compound, system, theory, Wiberg bond order between the central Si and the leaving Si, IAO partial charge of the central Si [e], leaving Si atom charge (IAO) [e], Wiberg bond index (WBI) for the incipient Si–O bond
"first transition state in the aqueous oxidation of the Si-Si bond of SiH(OH)-Si on an edge of a ten-atom cage cut from silicon and capped with H, as on a (100) face (a cluster model of silicon) by HO2⁻", "3 further explicit waters, etchant at 1 mol/L, multistep oxidation; at this point: Si-O forms", ωB97M-V/SMD//B3LYP-D4, 0.93, 0.80, -0.01, 0.16